TiIrSi₂, slab model of the (100) surface, slab thickness of about 8 Å, indexed in the ordered cell, Ir atoms nearest the surface replaced with Pt by r²SCAN => density of states within about 0.2 eV of the Fermi level 0.525 states/eV per atom
1T-tin diselenide, free-standing 2D crystal, 3 layers thick by PBE+D3(BJ) => ionization energy 5.91 eV
Li2O (Fm-3m), (111) surface, 10.5 Å film by MS2 (remark: doubtful: it includes the strain energy of another functional's geometry) => surface energy 0.59 J/m2
BaSrHf₂O₆ (I4̄2m) by MACE-MPA-0+D3(BJ) (machine-learned potential) => energy of formation -3.62 eV/atom